Computed values

## 2H-AlN, Y–vacancy complex (Y_Al–V_Al), total spin moment of 2 μB in the +1 charge state and 3 μB in the 0 charge state, with a metastable structure in the +1 charge state
DD-r²SCAN results
remark: the same atoms are lower as another defect; may be a broken-symmetry spin state; the spin is unsure; from an extrapolated curve; such barriers missed their lab check, and real ones can be far lower
classical barrier for hole capture at charge state 0 (configuration-coordinate diagram): 0.08 eV